Simulation summary

bare Cu(111), reaction IiPr → C9H15N2* + H* (by C-H scission; IiPr = 1,3-diisopropylimidazol-2-ylidene), 1.48 nm² cell, gas at 10 Pa
functional: transition-state theory on r2SCAN+rVV10
remark: this method missed its lab check on sticking probabilities
Arrhenius activation energy of the reaction from the adsorbed state (250 °C): 1.20 eV
log10 of the prefactor of the reaction from the adsorbed state in s⁻¹ (250 °C): 12.5
log10 of the rate constant of the reaction from the adsorbed state in s⁻¹ (250 °C): 0.9
log10 of the reverse rate constant in s⁻¹ (250 °C): 5.5
log10 of the reaction probability per collision (250 °C): 0.0